Calculated properties

iridium thermal ALD on the Ir(111) surface by alternating IrH(PF₃)₄ and CH₃CH(CH₃)OH pulses, doses: 10 Pa for 2 s then 100 Pa for 10 s, with 5 s purges
functional: a mean-field microkinetic model on r2SCAN+rVV10//rev-vdW-DF2 (worse than guessing on published processes)
remark: this model missed its lab check; unlimited, CVD-like growth from an endless supply of gas
net Ir growth per cycle (100 °C): 0.20 atoms/nm²

CpIr(CO)2/Si₂H₆ thermal ALD process for IrSi on Si-terminated IrSi(011) (b < a < c), doses: 10 Pa for 2 s then 100 Pa for 10 s, with 5 s purges
functional: a mean-field microkinetic model on rev-vdW-DF2 (worse than guessing on published processes)
remark: this model missed its lab check; growth from the precursor alone may be false; the precursor already loosens a ligand as it lands; the model has no sink for the precursor's carbon, so any that stays limits growth; self-limited growth, off the film's composition, with solid C favoured
net Ir growth per cycle (300 °C): 1.9 atoms/nm²
net Si growth per cycle (300 °C): 3.1 atoms/nm²